Simulation summary

| compound | symmetry | case | functional | remark | result |
|---|---|---|---|---|---|
| amorphous InGaZnO4 (a-InGaZnO4) | - | In atom (bonded to 6 O at 2.14 to 2.38 Å), defect-free, melt-quenched sample 5 | HSE06 on r²SCAN geometries | such values missed their lab check, which had only other elements; a learned potential made the glass; the sign means little, as η is near 1 | ¹¹⁵In quadrupole coupling C_Q (eQV_zz/h) 159 MHz |
| hydroxylated α-Al2O3(0001), with 15.3 bridging OH per nm² | - | reaction O-AlEt2* + H2O → O-AlEt(OH)* + C2H6 (co-reactant's ligand exchange; following O-H* + AlEt3 → O-AlEt2* + C2H6; the grafted Al is bonded to one O and one OH of the surface), 1.37 nm² cell | transition-state theory on RPBE//r²SCAN+rVV10 | r2SCAN+rVV10 missed its lab check on barriers | log10[k(300 °C)/s⁻¹], starting from the adsorbed state 4.2; log10[k(400 °C)/s⁻¹], starting from the adsorbed state 5.4 |
| Ag at the Σ5 (210)[001] symmetric tilt grain boundary in fcc Cu | - | substituting for Cu 1.1 Å from the boundary plane, one solute atom per 0.86 nm² | r2SCAN | this method missed its lab check | solute binding energy relative to a substitutional site in bulk Cu, negative if bound -0.06 eV |
| cubic AlPt | P2_13 | native Al interstitial (Al_i) | r2SCAN | not checked against measurements; its lowest form is Al on Pt's site plus Pt interstitial | volume of migration -2.9 Å^3; attempt frequency from Vineyard theory 25 THz; modulus of the transition state's imaginary vibrational frequency 1.0 THz |
| a-In–Ga–Zn–O with cation ratio In:Ga:Zn = 1:1:2 | - | O atom (bonded to 1 Ga and 3 Zn at 1.87 to 2.07 Å), defect-free, melt-quenched sample 3 | HSE06 on r²SCAN geometries | such values missed their lab check; a learned potential made the glass | ¹⁷O QCC (C_Q) -2.86 MHz |
| NiCp2 adsorbed on amorphous SiO2 with 4.1 OH per nm² | - | coverage 0.69 per nm², intact | r²SCAN+rVV10 | this method missed its lab check; one small patch, and a learned potential made the glass; the surface is metastable, as it has a lower form | electronic adsorption energy ΔE_ads, exothermic negative -0.85 eV |
| a-InGaO (In:Ga = 3:1) | - | O atom (bonded to 4 In; 3.68 Å from the defect) at an O vacancy (charge +2; the missing O was bonded to 3 In; nearest metals In at 2.2 Å, In at 2.3 Å, In at 2.3 Å, In at 3.6 Å and In at 3.6 Å) | r2SCAN | not checked against measurements; a learned potential made the glass; without the cell's charged background, about 0.2 eV higher per unit of positive charge; with the core hole its sign may differ | initial-state O 1s core-level binding energy shift relative to the O average in the defect-free film 0.37 eV; initial-state O 1s core-level shift (CLS) from the same atom's binding energy in the pristine structure 0.27 eV |
| initially clean bixbyite In2O3(111) after adsorption of 5.1 HCl/nm² | - | reaction HCl(g) → HCl(surface, split or whole), 1.78 nm² surface cell | RPA@PBEsol//r²SCAN+rVV10 | not checked against measurements; a rebuilt layer, which a real surface needn't reach | mean reaction energy between zero coverage and this coverage -1.54 eV |
| isolated Li⁰–Ar⁰ atom pair | - | most stable electronic state found within the spin-unrestricted approach | scalar-relativistic r²SCAN | - | N_α − N_β at R = 2 Å 1; N_α − N_β at R = 2.2 Å 1; N_α − N_β at R = 2.4 Å 1; N_α − N_β at R = 2.6 Å 1; N_α − N_β at R = 2.8 Å 1; N_α − N_β at R = 3 Å 1 |
| gaseous Mo(C6H6)(CO) | - | name: (benzene)(carbonyl)molybdenum | ωB97M-V//ωB97X-D3(BJ) | - | energy change on structural relaxation of the cation after vertical ionization -0.20 eV; energy of the optimised anion relative to the vertically formed anion -0.14 eV |
| gas-phase reaction Rh(EtCp)(CO)2 → Rh(EtCp)(CO) + CO | - | - | a collision-limit estimate on r²SCAN-D4//PBE0-D3(BJ) | not checked against measurements; the program warned about an electronic state; a ground state's spin is unsure | log10 of an upper bound on the high-pressure rate constant in s⁻¹ at 200 °C -9.3; log10 of an upper bound on the high-pressure rate constant in s⁻¹ at 300 °C -4.5; log10 of an upper bound on the high-pressure rate constant in s⁻¹ at 400 °C -1.1 |
| Si(100)-(2×1), with one H on each dimer atom | - | etch step (*O)(*Si)(*SiH)SiH + H(g) → (*O)(*Si)SiH2 + *SiH• (H• breaking the Si-Si dimer bond; O inserted in one of its back bonds), 1.18 nm² cell | ωB97M-V//r²SCAN+rVV10 | not checked against measurements | reaction energy ΔE_r from the isolated reactants to the product -1.38 eV |